Computed values

We ran DFT-r2SCAN on CaCuO2 in Cmmm and found that its a-axis length is 5.392 Å, its length of lattice vector b is 11.01 Å, its c lattice constant is 3.149 Å, its density ρ is 4.819 g/cm³, its average nearest-neighbour interatomic distance is 2.059 Å and its shortest O nearest-neighbour distance is 1.931 Å.